Calculated properties

compound  space group  case  theory  remark  result
Ta4AlSi  I422  -  r2SCAN meta-GGA  -  lattice constant a 6.253 Å; lattice constant c 5.066 Å; density 13.06 g/cm³; mean distance to the nearest neighbour 2.623 Å; mean distance from Si to its 10 nearest neighbours 2.641 Å
Cs3RbLi2P2  Pm  +3% uniaxial strain along [100]  rev-vdW-DF2  -  energy relative to the unstrained cell 0.695 meV/atom; uniaxial stress, positive in tension 0.207 GPa
SiGe9  I-4m2  -0.8% uniaxial strain along [110]  r2SCAN meta-GGA  without LO-TO splitting  highest zone-center phonon frequency 400 cm⁻¹
AlB4As5  R3m  -  DFT (PBEsol)  -  bulk modulus 114 GPa
BeAgAuGeO4  I-4  -  HISS+SOC  -  calculated band gap 1.68 eV
Zn2HfO4  C2/m  +1% biaxial strain in the (010) plane, other dimensions held  HSE06 hybrid DFT  without LO-TO splitting  highest zone-center phonon frequency 719 cm⁻¹
InGaSSe  Cm  -  r2SCAN+D3(BJ)  -  shortest distance from Ga to its first shell of neighbours 2.375 Å; longest distance from Ga to its first shell of neighbours 2.621 Å
Cu2InGaSe2Te2  C2  +3% biaxial strain in the (001) plane  HSE06 hybrid DFT  -  calculated smallest direct gap 0.798 eV; energy relative to the unstrained cell 14.48 meV/atom; mean in-plane stress, positive in tension 2.844 GPa